DFT results

| compound | space group | case | method | result |
|---|---|---|---|---|
| Sb4S3Se3 | - | sheet | DFT-LDA | ionization potential 5.83 eV |
| rhombohedral Sc$_2$Ag$_5$Al intermetallic | #166 | - | DFT (PBE) | formation energy -0.26 eV per atom |